Q: What does PBE0-D3(BJ)//ωB97X-D3(BJ) give for gaseous Ni(SiH3)(acac) (acac: acetylacetonate) (remark: the singlet is spin-contaminated, so the true gap may be twice this)?
A: The energy of the singlet relative to the triplet is 38.5 kJ/mol.

Q: What does ωB97M-V//ωB97X-D3(BJ) give for gaseous Mo(OH)2I2 (remark: the singlet is spin-contaminated, so the true gap may be twice this)?
A: The energy of the singlet relative to the triplet is 36.1 kJ/mol.

Q: What does r2SCAN-D4//PBE0-D3(BJ) give for gaseous Co(acac)(C2H4)2 (acac: acetylacetonato) (remark: a ground state's spin is unsure)?
A: The energy of the singlet relative to the triplet is 17.1 kJ/mol.

Task: estimate the ωB97M-V//ωB97X-D3(BJ) result for gaseous W(SiH3O)(OH)Cl2 (remark: strong spin-orbit coupling is left out).
Answer: energy of the singlet relative to the triplet 19.5 kJ/mol

Task: estimate the ωB97M-V//ωB97X-D3(BJ) result for gaseous Mo(NH2O)(OH)Cl2 (remark: the singlet is spin-contaminated, so the true gap may be twice this).
Answer: energy of the singlet relative to the triplet 35.3 kJ/mol

Q: What does ωB97M-V//ωB97X-D3(BJ) give for gaseous Ru(SiH3)Cl3 (remark: a species has a lower, rearranged form)?
A: The energy of the singlet relative to the triplet is 10.1 kJ/mol.

Task: estimate the r2SCAN-D4//ωB97X-D3(BJ) result for gaseous NiH(tmeda)Cl (tmeda: tetramethylethylenediamine) (remark: a ground state's spin is unsure).
Answer: energy of the singlet relative to the triplet -13.3 kJ/mol

Task: estimate the r2SCAN-D4//ωB97X-D3(BJ) result for gaseous NiHCl (remark: the singlet is spin-contaminated, so the true gap may be twice this).
Answer: energy of the singlet relative to the triplet 38.9 kJ/mol

Task: estimate the ωB97M-V//ωB97X-D3(BJ) result for gaseous CoOCp(CO) (remark: the singlet is spin-contaminated, so the true gap may be twice this; a species has a lower, rearranged form).
Answer: energy of the singlet relative to the triplet 22.8 kJ/mol

Task: estimate the r2SCAN-D4//ωB97X-D3(BJ) result for gaseous Mo(HCOO)(OH)Br2 (remark: the singlet is spin-contaminated, so the true gap may be twice this).
Answer: energy of the singlet relative to the triplet 42.7 kJ/mol

Task: estimate the ωB97M-V//PBE0-D3(BJ) result for gaseous PdCp2 (remark: a ground state's spin is unsure).
Answer: energy of the singlet relative to the triplet 7.7 kJ/mol

Q: What does PBE0-D3(BJ)//ωB97X-D3(BJ) give for gaseous MoO2 (remark: the singlet is spin-contaminated, so the true gap may be twice this)?
A: The energy of the singlet relative to the triplet is 24.7 kJ/mol.

Q: What does PBE0-D3(BJ)//ωB97X-D3(BJ) give for gaseous NiH(EtCp) (remark: the singlet is spin-contaminated, so the true gap may be twice this)?
A: The energy of the singlet relative to the triplet is 35.5 kJ/mol.

Q: What does PW6B95-D3(BJ)//ωB97X-D3(BJ) give for gaseous Mo(SiH3O)(OH)Br2 (remark: the singlet is spin-contaminated, so the true gap may be twice this)?
A: The energy of the singlet relative to the triplet is 31.1 kJ/mol.

Q: What does ωB97M-V//ωB97X-D3(BJ) give for gaseous MoH3Cp?
A: The energy of the singlet relative to the triplet is 10.3 kJ/mol.

Task: estimate the r2SCAN-D4//ωB97X-D3(BJ) result for gaseous IrHCl2 (remark: the singlet is spin-contaminated, so the true gap may be twice this; strong spin-orbit coupling is left out).
Answer: energy of the singlet relative to the triplet 24.2 kJ/mol

Task: estimate the ωB97M(2)//PBE0-D3(BJ) result for gaseous CoCp(CO)(NMe3) (remark: a ground state's spin is unsure).
Answer: energy of the singlet relative to the triplet -108.5 kJ/mol

Q: What does PBE0-D3(BJ)//ωB97X-D3(BJ) give for gaseous WH2(SiH3)Cp (remark: a ground state's spin is unsure; strong spin-orbit coupling is left out)?
A: The energy of the singlet relative to the triplet is 9.3 kJ/mol.

Q: What does ωB97M-V//ωB97X-D3(BJ) give for gaseous Ni(HCOO)Cl (remark: the singlet is spin-contaminated, so the true gap may be twice this)?
A: The energy of the singlet relative to the triplet is 45.4 kJ/mol.

Q: What does PBE0-D3(BJ)//ωB97X-D3(BJ) give for gaseous IrCp(CO) (remark: the singlet is spin-contaminated, so the true gap may be twice this; strong spin-orbit coupling is left out)?
A: The energy of the singlet relative to the triplet is 8.6 kJ/mol.

Q: What does PW6B95-D3(BJ)//ωB97X-D3(BJ) give for gaseous TaHCp2 (remark: the singlet is spin-contaminated, so the true gap may be twice this; strong spin-orbit coupling is left out)?
A: The energy of the singlet relative to the triplet is 23.0 kJ/mol.

Task: estimate the ωB97M-V//PBE0-D3(BJ) result for gaseous RhHCl2 (remark: a ground state's spin is unsure).
Answer: energy of the singlet relative to the triplet 7.0 kJ/mol

Task: estimate the PBE0-D3(BJ)//ωB97X-D3(BJ) result for gaseous MoH2(SiH3)Cp.
Answer: energy of the singlet relative to the triplet 21.2 kJ/mol

Task: estimate the ωB97M-V//PBE0-D3(BJ) result for gaseous Ru(thd)2 (thd: 2,2,6,6-tetramethyl-3,5-heptanedionato).
Answer: energy of the singlet relative to the triplet 53.3 kJ/mol

Q: What does ωB97M-V//PBE0-D3(BJ) give for gaseous Co(acac)(C4H6) (C4H6: butadiene, acac: acetylacetonato) (remark: spin-contaminated; a ground state's spin is unsure)?
A: The energy of the singlet relative to the triplet is 47.1 kJ/mol.

Task: estimate the ωB97M(2)//PBE0-D3(BJ) result for gaseous Pd(EtCp)2 (remark: a ground state's spin is unsure).
Answer: energy of the singlet relative to the triplet -15.7 kJ/mol

Q: What does ωB97M-V//ωB97X-D3(BJ) give for gaseous MoHCl3 (remark: the singlet is spin-contaminated, so the true gap may be twice this)?
A: The energy of the singlet relative to the triplet is 38.6 kJ/mol.

Task: estimate the PW6B95-D3(BJ)//ωB97X-D3(BJ) result for gaseous Co(OC6H5)(CO)2 (remark: a ground state's spin is unsure).
Answer: energy of the singlet relative to the triplet 7.8 kJ/mol

Q: What does r2SCAN-D4//ωB97X-D3(BJ) give for gaseous Ni(HCOO)Cp (remark: the singlet is spin-contaminated, so the true gap may be twice this)?
A: The energy of the singlet relative to the triplet is 15.6 kJ/mol.

Task: estimate the PW6B95-D3(BJ)//ωB97X-D3(BJ) result for gaseous Mo(OHCH2O)(OH)I2 (remark: the singlet is spin-contaminated, so the true gap may be twice this).
Answer: energy of the singlet relative to the triplet 34.6 kJ/mol

Q: What does PW6B95-D3(BJ)//ωB97X-D3(BJ) give for gaseous Ir(EtCp) (remark: strong spin-orbit coupling is left out)?
A: The energy of the singlet relative to the triplet is 19.2 kJ/mol.

Q: What does PW6B95-D3(BJ)//ωB97X-D3(BJ) give for gaseous RhF5 (remark: the singlet is spin-contaminated, so the true gap may be twice this)?
A: The energy of the singlet relative to the triplet is 23.0 kJ/mol.